We ran r2SCAN+U on CaMoO3 (space group Pnma) and found that its net magnetic moment is 0.0 μB/atom.

We ran r²SCAN on Zr5ZnPb3(0001) (space group P6_3/mcm) and found that its work function is 3.5 eV.

We ran r²SCAN on ScPt7Si2(1 1 8) (space group I4/mmm) and found that its work function is 5.2 eV.

We ran diffusion Monte Carlo on cohesion (with LDA's fixed nodes) on KMgP (space group P4/nmm) and found that its cohesive energy by diffusion Monte Carlo is 2.74 eV per atom.

When PdCrTe4 (space group P2/m) is calculated with r2SCAN+rVV10, the density is 7.23 g/cm³, the energy above competing phases is 13 meV/atom, the cohesive energy is 3.36 eV/atom and the states at Fermi level is 0.33 per eV per atom.

When P (space group C2/m) is calculated with r2SCAN+rVV10, the formation energy is 0.2 eV/atom. In experiments on P (red), the formation enthalpy is -18.4 kJ/mol (298 K, relative to white phosphorus).

We ran r²SCAN on Ca2(O2)F2 (space group C2/m) and found that its bulk modulus is 94 GPa.

When CaH4P2O8 (space group P-1) is calculated with r²SCAN, the net magnetic moment is 0.0 μB/atom.

When Ba4AsS2 (space group Cmcm) is calculated with r²SCAN (remark: the magnetic order is undecided), the net magnetic moment is 0.1 μB/atom.

We ran r²SCAN on Cs2Li3GaO4 (space group Ibam) and found that its formation energy is -1.9 eV/atom.

When Ca3Al3SbSi2O14 (space group P321) is calculated with diffusion Monte Carlo on cohesion (with LDA's fixed nodes, against r2SCAN), the correction by diffusion Monte Carlo to the cohesive energy is 0.02 eV per atom.

We ran r²SCAN on the (3 1 -1) facet of Bi2(SeO3)2(SeO4) (space group C2/c) and found that its surface energy is 0.3 J/m2.

We ran r²SCAN on Er3Co2Ge4 (space group C2/m) and found that its formation energy is -0.7 eV/atom.

When LaZnSbO (space group P4/nmm) is calculated with r²SCAN, the formation energy is -1.9 eV/atom.

We ran r²SCAN on Heusler Au2MnAl and found that its formation energy is -0.4 eV/atom.

We ran G0W0 with the Bethe-Salpeter equation (from r2SCAN) on berlinite (AlPO4) (space group P3_121) and found that its theoretical optical gap by G0W0 and the Bethe-Salpeter equation is 8.56 eV, its energy of the lowest direct exciton by G0W0 and the Bethe-Salpeter equation is 8.65 eV and its theoretical binding energy of the exciton that the optical gap counts is 1.14 eV. When AlPO4 (phase not stated) is measured, the optical gap is 8.1 eV.